- amorphous SiO2 surface bearing 4.1 OH groups per nm², reaction Ru(acac)2(CO)2 → Ru(acac)2(CO)* + CO (Ru(acac)2(CO)2 = bis(acetylacetonato)dicarbonylruthenium) at a full inhibitor layer of bis(dimethylamino)dimethylsilane (bound by SiMe2(NMe2)2 + H* → SiC4H12N* + C2H7N; 2.1 per nm²), 1.45 nm² cell: optB88-vdW//r²SCAN+rVV10 (remark: not checked against measurements; one patch of a glass that a learned potential made; the slab has a lower form) ΔE‡ relative to the separated reactants 1.23 eV, activation barrier from the adsorbed state 2.33 eV, shift of the transition-state energy by the inhibitor, inhibited less uninhibited surface, each at its best site 0.77 eV, reaction energy to the adsorbed products, relative to the separated reactants 0.99 eV, ΔEr for non-interacting reactants going to non-interacting products 1.01 eV